Calculated properties

Within HSE06, H6 Ir1 La1 (space group R-3m, rhombohedral) is found to have a theoretical Eg (direct) of 4.01 eV and a theoretical electronic band gap Eg with SOC included of 3.32 eV. Lu1 Nb1 O6 Ra2 (space group Fm-3m, cubic) was studied in r2SCAN, where its energy released on reacting with solid Si equals 1.10 eV per Si atom and its first-step mass gain due to Si uptake equals 6.4 %. Co1 O5 Si2 (space group Cccm, orthorhombic) was studied in r2SCAN+U, where its theoretical VBM–CBM gap equals 3.36 eV. Within r2SCAN+U, NiCl2 (space group Fd-3m) is found to have a shear modulus μ of 22.4 GPa and a modulus of elasticity of 55.8 GPa. Within PBE, Na2CdSn (space group P63/mmc) is found to have a theoretical VBM–CBM gap of 0.00 eV. Within r2SCAN+U, Mn1 O6 V2 (space group C2, monoclinic) (remark: the magnetic order is undecided) is found to have a magnetic moment per atom of 0.56 μB/atom. H4POI (space group Cm) was studied in r2SCAN+D4, where its enthalpy of formation equals -0.43 eV/atom. Ba1 O4 Sb2 (space group C2221, orthorhombic) was studied in r2SCAN+rVV10, where its ρ equals 6.01 g/cm³ and its atomisation energy per atom equals 4.72 eV/atom. Li4 Mg1 O6 Re1 (space group C2, monoclinic) was studied in r2SCAN, where its enthalpy of formation equals -2.23 eV/atom. As1 Cs1 Mg1 (space group P213, cubic) was studied in HSE06, where its theoretical VBM–CBM gap equals 1.57 eV. Be1 Te2 Zn1 (space group P-4m2, tetragonal) was studied in r2SCAN+rVV10, where its magnetic moment per atom equals 0.00 μB/atom. Within r2SCAN, Cr1 O6 Si2 Sr1 (space group C2/c, monoclinic) is found to have a magnetic moment per atom of 0.00 μB/atom. Be1 Ge2 N4 Zn1 (space group P-42m, tetragonal) was studied in r2SCANh, where its cell volume per atom equals 10.1 Å³/atom. Within r2SCAN, Fe8 Ni4 Y1 (space group I4/mmm, tetragonal) is found to have a ρ of 7.68 g/cm³, a decomposition energy (negative if stable) of 32 meV per atom, an atomisation energy per atom of 4.73 eV/atom and a density of states at the Fermi level of 0.59 per eV per atom. Be1 Br6 Nb1 (space group P1, triclinic) was studied in r2SCAN+rVV10, where its cell volume per atom equals 26.9 Å³/atom. Within r2SCAN, Ge6 Hf4 Ir7 (space group Im-3m, cubic) is found to have an enthalpy of formation of -0.79 eV/atom.